DFT results

When Al6PAs5 in R3, #146 is calculated with GGA-PBEsol, the atomic volume is 22 Å³ per atom.